Simulation summary

Sb-doped InAs (F-43m, 2.8×10²⁰ cm⁻³, 1.56% of As sites substituted), periodic impurity array (q = 0), undoped r2SCAN+rVV10 latt. params., w/o SOC by TASK on r²SCAN geometries (remark: not checked against measurements) -> host-band free-carrier density normalised to the dopant density 0.00
rutile GeO2 (P42/mnm) with Ta on 6.25% of the Ge sites (2.2×10²¹ cm⁻³), periodic array of neutral dopants, at the undoped r2SCAN lattice, no spin-orbit coupling by HSE06 on r²SCAN geometries (remark: not checked against measurements; one dopant per cell can't show mixed charge states) -> host-band free-carrier density normalised to the dopant density 0.00
Ti-doped 3C-SiC (F-43m, 7.6×10²⁰ cm⁻³, 1.56% of Si sites substituted), periodic dopants in charge state q = 0, undoped lattice parameters from r2SCAN, w/o SOC by r²SCAN (remark: not checked against measurements) -> host-band free-carrier density normalised to the dopant density 0.00
Si$_3$Ge in the P-4m2 structure with 1.04% substitution of Si by Pb (3.8×10²⁰ cm⁻³), ordered alloy, periodic neutral dopants, site beside 2 Si and 2 Ge, undoped r2SCAN lattice, site symmetry mm2, no SOC by r²SCAN (remark: not checked against measurements; another form is close in energy, and other methods may prefer it) -> host-band free-carrier density normalised to the dopant density 0.00